DFT results

With harmonic transition-state theory on optB88-vdW//rev-vdW-DF2, we obtain for the reaction Ru(Me-amd)2* → Ru(CH3NC(CH3)NCH2)(Me-amd)* + H* on Ru/Si-terminated CsCl-type RuSi(110) (Me-amd: N,N'-dimethylacetamidinate) (remark: the same calculation in rev-vdW-DF2 missed its lab check on barriers; the barrier may be far too high, as the path may not begin at the reactant's lowest pose) a log10 of the forward rate constant in s⁻¹ at 200 °C of -0.4, a log10 of the forward rate constant in s⁻¹ at 300 °C of 2.1, a log10 of the forward rate constant in s⁻¹ at 400 °C of 3.8 and a log10 of the backward rate constant in site⁻¹ s⁻¹ at 300 °C and unit coverages of 6.4. With harmonic transition-state theory on optB88-vdW//rev-vdW-DF2, we obtain for the reaction Mo(CH3C(CH2)(CH3)N)((CH3)3CN)(N(CH3)2)2* → Mo((CH3)3CN)(N(CH3)2)2* + CH3C(CH2)(CH3)N* on Mo(110) (remark: the same calculation in rev-vdW-DF2 missed its lab check on barriers; only an estimate, as no saddle converged) a log10 of the forward rate constant in s⁻¹ at 200 °C of 4.8, a log10 of the forward rate constant in s⁻¹ at 300 °C of 6.4, a log10 of the forward rate constant in s⁻¹ at 400 °C of 7.5 and a log10 of the backward rate constant in site⁻¹ s⁻¹ at 300 °C and unit coverages of -8.2. Calculations on copper–ligand bond scission Cu(P(CH₃)₃)* → Cu* + P(CH₃)₃* on Al-terminated θ-CuAl₂(001) with harmonic transition-state theory on RPBE//rev-vdW-DF2 yield a log10 of the forward rate constant in s⁻¹ at 200 °C of 3.0, a log10 of the forward rate constant in s⁻¹ at 300 °C of 4.7 and a log10 of the forward rate constant in s⁻¹ at 400 °C of 5.9. Calculations on the reaction WCp2* + O* → W(cyclo[CCHCHCHCH])(Cp)* + OH* on W(110) with harmonic transition-state theory on r2SCAN+rVV10//rev-vdW-DF2 (remark: the same calculation in rev-vdW-DF2 missed its lab check on barriers) yield a log10 of the forward rate constant in s⁻¹ at 200 °C, per site at unit coverages of -6.6, a log10 of the forward rate constant in s⁻¹ at 300 °C, per site at unit coverages of -3.3, a log10 of the forward rate constant in s⁻¹ at 400 °C, per site at unit coverages of -0.9 and a log10 of the backward rate constant in site⁻¹ s⁻¹ at 300 °C and unit coverages of 2.0. Calculations on the reaction TiF* → Ti* + F* on Al-terminated γ-TiAl(110) with harmonic transition-state theory on optB88-vdW//rev-vdW-DF2 (remark: the same calculation in rev-vdW-DF2 missed its lab check on barriers) yield a log10 of the forward rate constant in s⁻¹ at 200 °C of 1.6, a log10 of the forward rate constant in s⁻¹ at 300 °C of 3.4, a log10 of the forward rate constant in s⁻¹ at 400 °C of 4.7 and a log10 of the backward rate constant in site⁻¹ s⁻¹ at 300 °C and unit coverages of 10.5. With harmonic transition-state theory on r2SCAN+rVV10//rev-vdW-DF2, we obtain for the reaction (Cp)* → cyclo[CCHCHCHCH]* + H* on Ni/Si-terminated NiSi(010) (axes b < a < c) (remark: the same calculation in rev-vdW-DF2 missed its lab check on barriers; a much lower path may exist) a log10 of the forward rate constant in s⁻¹ at 200 °C of -2.5, a log10 of the forward rate constant in s⁻¹ at 300 °C of 0.5, a log10 of the forward rate constant in s⁻¹ at 400 °C of 2.6 and a log10 of the backward rate constant in site⁻¹ s⁻¹ at 300 °C and unit coverages of 1.1. Calculations on the reaction Ru(cymene)(chd)* → Ru(cyclo[C(CH(CH3)2)CHCHC(CH2)CHCH])(chd)* + H* on Ru(0001) precovered with 5.0 H per nm² (1.59 nm² cell, chd: 1,3-cyclohexadiene, cymene: p-cymene) with harmonic transition-state theory on optB88-vdW//rev-vdW-DF2 (remark: the same calculation in rev-vdW-DF2 missed its lab check on clean surfaces' barriers; the search may have missed a lower arrangement of the layer; may be too fast, as any rise to the separated fragments isn't counted) yield a log10 of the forward rate constant in s⁻¹ at 200 °C of 9.7, a log10 of the forward rate constant in s⁻¹ at 300 °C of 10.4 and a log10 of the forward rate constant in s⁻¹ at 400 °C of 10.8. With harmonic transition-state theory on RPBE//rev-vdW-DF2, we obtain for the reaction Ir(Me-amd)* → Ir* + Me-amd* on Ir(111) (Me-amd: N,N'-dimethylacetamidinate) a log10 of the forward rate constant in s⁻¹ at 200 °C of -2.4, a log10 of the forward rate constant in s⁻¹ at 300 °C of -0.1, a log10 of the forward rate constant in s⁻¹ at 400 °C of 1.6 and a log10 of the backward rate constant in site⁻¹ s⁻¹ at 300 °C and unit coverages of 8.6. Calculations on CH₂CCH dissociation into CH₂ and CHC on the Si-terminated (011) surface of MnP-type RhSi (lattice axes b < a < c) with harmonic transition-state theory on RPBE//rev-vdW-DF2 yield a log10 of the forward rate constant in s⁻¹ at 200 °C of -2.0, a log10 of the forward rate constant in s⁻¹ at 300 °C of 0.7, a log10 of the forward rate constant in s⁻¹ at 400 °C of 2.6 and a log10 of the backward rate constant in site⁻¹ s⁻¹ at 300 °C and unit coverages of 5.7. Calculations on the formation of TiI₃* and an adsorbed iodine atom from TiI₄* on silicon-terminated C49-type TiSi₂(021) (Miller indices for a < c < b) with harmonic transition-state theory on rev-vdW-DF2 (remark: this method missed its lab check on barriers; the surface itself rearranges; the saddle has no imaginary mode on a rigid slab; it probably has a faster way to split) yield a log10 of the forward rate constant in s⁻¹ at 200 °C of 12.6, a log10 of the forward rate constant in s⁻¹ at 300 °C of 12.7 and a log10 of the forward rate constant in s⁻¹ at 400 °C of 12.7. Calculations on the bond scission of adsorbed SiH₃SiH₂ that gives SiH₃* and SiH₂* on the Si-terminated (111) surface of CoSi₂ with harmonic transition-state theory on RPBE//rev-vdW-DF2 (remark: a bond is so stretched that an adsorbate may be little more than its pieces; no saddle was found on the path) yield a log10 of the forward rate constant in s⁻¹ at 200 °C of 11.5, a log10 of the forward rate constant in s⁻¹ at 300 °C of 11.9 and a log10 of the forward rate constant in s⁻¹ at 400 °C of 12.2. With harmonic transition-state theory on optB88-vdW//rev-vdW-DF2, we obtain for the dissociation of adsorbed cyclo[C(CH₂CH₃)(SiH₃)CHCHCHCH] into adsorbed EtCp and SiH₃ on the Ni-terminated δ-Ni₂Si(100) surface (lattice parameters b < a < c) (remark: the same calculation in rev-vdW-DF2 missed its lab check on barriers; it probably has a faster way to split) a log10 of the forward rate constant in s⁻¹ at 200 °C of 0.7, a log10 of the forward rate constant in s⁻¹ at 300 °C of 3.1, a log10 of the forward rate constant in s⁻¹ at 400 °C of 4.8, a log10 of the backward rate constant in site⁻¹ s⁻¹ at 300 °C and unit coverages of -2.8 and a log10 γ at 300 °C, γ = reaction probability per gas-surface collision of 0.0. Calculations on CH₄* dissociation to CH₃* + H* on CH/Rh(111) with 4.0 CH species/nm² (supercell area of 1.01 nm²) with harmonic transition-state theory on rev-vdW-DF2 (remark: this method missed its lab check on clean surfaces' barriers) yield a log10 of the forward rate constant in s⁻¹ at 200 °C of 5.3, a log10 of the forward rate constant in s⁻¹ at 300 °C of 6.3, a log10 of the forward rate constant in s⁻¹ at 400 °C of 6.9, a log10 of the backward rate constant in site⁻¹ s⁻¹ at 300 °C and unit coverages of 8.6 and a log10(s_r) at 300 °C, with s_r the reactive sticking coefficient without blocking by the layer of -4.8. Calculations on the reaction Ti(NH)Br₂* + H* → Ti(NH)Br* + HBr* on the N/Ti-terminated TiN(100) surface with harmonic transition-state theory on r2SCAN+rVV10//rev-vdW-DF2 (remark: the same calculation in rev-vdW-DF2 missed its lab check on barriers; freeing the products takes more than this barrier; only an estimate, as no saddle converged; a reactant or product has no intact minimum) yield a log10 of the forward rate constant in s⁻¹ at 200 °C, per site at unit coverages of -13.2, a log10 of the forward rate constant in s⁻¹ at 300 °C, per site at unit coverages of -8.6 and a log10 of the forward rate constant in s⁻¹ at 400 °C, per site at unit coverages of -5.3. Calculations on the reaction Al(Me-amd)Cl2* → AlCl2* + Me-amd* on Al/Ni-terminated NiAl(110) (Me-amd: N,N'-dimethylacetamidinate) with harmonic transition-state theory on r2SCAN+rVV10//rev-vdW-DF2 (remark: the same calculation in rev-vdW-DF2 missed its lab check on barriers) yield a log10 of the forward rate constant in s⁻¹ at 200 °C of 9.2, a log10 of the forward rate constant in s⁻¹ at 300 °C of 9.6, a log10 of the forward rate constant in s⁻¹ at 400 °C of 10.0, a log10 of the backward rate constant in site⁻¹ s⁻¹ at 300 °C and unit coverages of 12.0 and a log10 γ at 300 °C, γ = reaction probability per gas-surface collision of 0.0. Calculations on the reaction BN* → B* + N* on Al-terminated Al3Ta(110) with harmonic transition-state theory on RPBE//rev-vdW-DF2 yield a log10 of the forward rate constant in s⁻¹ at 200 °C of -7.7, a log10 of the forward rate constant in s⁻¹ at 300 °C of -4.1, a log10 of the forward rate constant in s⁻¹ at 400 °C of -1.5 and a log10 of the backward rate constant in site⁻¹ s⁻¹ at 300 °C and unit coverages of 9.4. Calculations on the reaction SiBr* + H* → HBr* + Si* on Si-terminated TiSi(210) (axes b < c < a) with harmonic transition-state theory on rev-vdW-DF2 (remark: this method missed its lab check on barriers; only an estimate, as no saddle converged) yield a log10 of the forward rate constant in s⁻¹ at 200 °C, per site at unit coverages of 1.4, a log10 of the forward rate constant in s⁻¹ at 300 °C, per site at unit coverages of 3.6, a log10 of the forward rate constant in s⁻¹ at 400 °C, per site at unit coverages of 5.2 and a log10 of the backward rate constant in site⁻¹ s⁻¹ at 300 °C and unit coverages of 11.7. Calculations on *SiFI₂ → *SiFI + *I on NbSi₂(10-12) (Si-terminated) with harmonic transition-state theory on rev-vdW-DF2 (remark: this method missed its lab check on barriers; the saddle has no imaginary mode on a rigid slab; the barrier may be too low, as DFT didn't follow the whole path) yield a log10 of the forward rate constant in s⁻¹ at 200 °C of 11.8, a log10 of the forward rate constant in s⁻¹ at 300 °C of 11.9, a log10 of the forward rate constant in s⁻¹ at 400 °C of 11.9 and a log10 of the backward rate constant in site⁻¹ s⁻¹ at 300 °C and unit coverages of 7.8. Calculations on the dissociation of adsorbed AlHCl₂ into adsorbed AlCl₂ and H on the Al/Ir-terminated IrAl(110) surface with harmonic transition-state theory on rev-vdW-DF2 (remark: this method missed its lab check on barriers; a bond is so stretched that an adsorbate may be little more than its pieces) yield a log10 of the forward rate constant in s⁻¹ at 200 °C of 11.8, a log10 of the forward rate constant in s⁻¹ at 300 °C of 12.0 and a log10 of the forward rate constant in s⁻¹ at 400 °C of 12.2. Calculations on the reaction Co(iPr-amd)* → Co(CH3CH(CH2)NC(CH3)NCH(CH3)CH3)* + H* on Co(0001) (iPr-amd: N,N'-diisopropylacetamidinate) with harmonic transition-state theory on r2SCAN+rVV10//rev-vdW-DF2 (remark: the same calculation in rev-vdW-DF2 missed its lab check on barriers; its magnetic state may differ from rev-vdW-DF2's) yield a log10 of the forward rate constant in s⁻¹ at 200 °C of 3.6, a log10 of the forward rate constant in s⁻¹ at 300 °C of 5.3, a log10 of the forward rate constant in s⁻¹ at 400 °C of 6.5 and a log10 of the backward rate constant in site⁻¹ s⁻¹ at 300 °C and unit coverages of 3.0. With harmonic transition-state theory on r2SCAN+rVV10//rev-vdW-DF2, we obtain for fluorine abstraction from adsorbed Al(CH₃CH(CH₂)CH₃)2F by the aluminum/cobalt-terminated (110) face of CoAl to leave Al(CH₃CH(CH₂)CH₃)2 and F on the surface (remark: the same calculation in rev-vdW-DF2 missed its lab check on barriers; only an estimate, as no saddle converged; the slab's lower magnetic state isn't used) a log10 of the forward rate constant in s⁻¹ at 200 °C of 8.1, a log10 of the forward rate constant in s⁻¹ at 300 °C of 9.0, a log10 of the forward rate constant in s⁻¹ at 400 °C of 9.6, a log10 of the backward rate constant in site⁻¹ s⁻¹ at 300 °C and unit coverages of 11.8 and a log10 γ at 300 °C, γ = reaction probability per gas-surface collision of 0.0. Calculations on the reaction Al(C2H5)(acac)* → Al(C2H5)* + acac* on Al-terminated RuAl(100) (acac: acetylacetonate) with harmonic transition-state theory on r2SCAN+rVV10//rev-vdW-DF2 (remark: the same calculation in rev-vdW-DF2 missed its lab check on barriers; only an estimate, as no saddle converged) yield a log10 of the forward rate constant in s⁻¹ at 200 °C of -12.5, a log10 of the forward rate constant in s⁻¹ at 300 °C of -7.5, a log10 of the forward rate constant in s⁻¹ at 400 °C of -4.0 and a log10 of the backward rate constant in site⁻¹ s⁻¹ at 300 °C and unit coverages of 11.9. With harmonic transition-state theory on RPBE//rev-vdW-DF2, we obtain for the reaction ZrI4* → ZrI3* + I* on Si-terminated ZrSi2(021) (axes c < a < b) a log10 of the forward rate constant in s⁻¹ at 200 °C of 8.6, a log10 of the forward rate constant in s⁻¹ at 300 °C of 9.2, a log10 of the forward rate constant in s⁻¹ at 400 °C of 9.7, a log10 of the backward rate constant in site⁻¹ s⁻¹ at 300 °C and unit coverages of 3.9 and a log10 γ at 300 °C, γ = reaction probability per gas-surface collision of -3.5. With harmonic transition-state theory on RPBE//rev-vdW-DF2, we obtain for the reaction Ti(N(CH3)2)2Cl2* + AlH(CH3)2* → Ti(N(CH3)2)2Cl* + AlH(CH3)2Cl* on Al-terminated Al3Ti(110) (remark: the program warned about an electronic state) a log10 of the forward rate constant in s⁻¹ at 200 °C, per site at unit coverages of 5.5, a log10 of the forward rate constant in s⁻¹ at 300 °C, per site at unit coverages of 6.9, a log10 of the forward rate constant in s⁻¹ at 400 °C, per site at unit coverages of 7.8 and a log10 of the backward rate constant in site⁻¹ s⁻¹ at 300 °C and unit coverages of 4.4.